When Ag substituting for Fe in B2 CoFe [Pm-3m] (1 in 16) is calculated with r²SCAN, the cell parameter a is 2.848 Å, the mean dopant–neighbour distance over the 8 closest atoms is 2.560 Å and the atomic volume change ΔΩ/Ω<sub>0</sub> is 1.008 %.

We ran PBEsol on Pd<sub>8</sub>TaIn<sub>7</sub> [Fd-3m, cubic] (distant dopant pair) and found that its mean density of states in a window of roughly ±0.4 eV centred on E<sub>F</sub> is 0.507 states/eV per atom.

When Cd2Zn4STeSe4 [Cm] is calculated with PET-OMat-S (machine-learned potential), the transverse sound velocity v<sub>t</sub> of the polycrystalline aggregate is 2.063 km s⁻¹ and the Debye temperature from elastic wave velocities is 231.7 K.

When the Ru<sub>2</sub>CuAl<sub>6</sub>(100) surface [C2/m, monoclinic] (16.7 Å thick film) is calculated with BLYP, the work function is 3.58 eV.

When the Ag<sub>2</sub>Cu<sub>7</sub>(110) surface [I4/mmm, tetragonal] (3.9 Å thick film) is calculated with r2SCAN+SOC (remark: doubtful: it includes the strain energy of another functional's geometry), the E<sub>surf</sub> is 1.46 J m⁻².

When the Pd<sub>5</sub>Cu<sub>4</sub>(101) surface [I4/mmm, tetragonal] (13.4 Å thick film) is calculated with HSE06, the mean density of states in a window of roughly ±0.2 eV centred on E<sub>F</sub> is 0.392 states/eV per atom.

When neutral antisite In on the Sc sublattice (In<sub>Sc</sub>) (site 2 of 2) in ordered YSc<sub>2.5</sub>In<sub>0.5</sub>N<sub>4</sub> [P4/mmm, tetragonal] (pure-element reservoirs, 32-atom supercell) is calculated with HSE06 (remark: doubtful: it includes the strain energy of another functional's geometry), the energy of formation is 4.76 eV.

When neutral antisite Ni on the Cu sublattice (Ni<sub>Cu</sub>) (next to 11 Cu and 1 Ni) in CoNi<sub>2</sub>Cu<sub>5</sub> [Pm, monoclinic] (calculated in a cell of 32 atoms) is calculated with PBEsol, the mean density of states in a window of roughly ±0.4 eV centred on E<sub>F</sub> is 0.881 states/eV per atom, the DOS spin polarization near E<sub>F</sub> is -45.03 %, the total spin moment per cell is 9.453 μB and the maximum atom-resolved spin moment is 1.659 μB.

When the 2H delafossite AgAlO<sub>2</sub>(10-10) surface (12.5 Å thick film) is calculated with PBEsol, the IP is 5.26 eV.

We ran SevenNet-l3i5 (machine-learned potential) on neutral antisite Ga on the Co sublattice (Ga<sub>Co</sub>) in BaCo<sub>2</sub>Ga<sub>9</sub> [P6/mmm, hexagonal] (pure-element reservoirs, 24-atom supercell) and found that its energy of formation is 1.94 eV.

We ran LDA on ordered BaPbHf<sub>0.5</sub>Zr<sub>1.5</sub>O<sub>6</sub> [P-4m2, tetragonal] (remark: doubtful: it includes the strain energy of another functional's geometry) and found that its E<sub>f</sub> is -3.23 eV per atom.

When La4RuCu3 [Pmm2] is calculated with r2SCAN+SOC, the cell volume per atom is 24.7 Å³/atom.